Simulation summary

| formula | case | method | q_ads (Bader) [e] | adsorption-induced work function change [eV] | maximum harmonic vibrational wavenumber of the adsorbate [cm^-1] |
|---|---|---|---|---|---|
| CH3CHOH* on CH2CHCHCH2-precovered Ru(0001), 2.0 CH2CHCHCH2 nm⁻² | A = 1.02 nm² | rev-vdW-DF2 | -0.27 | -0.18 | 3498 |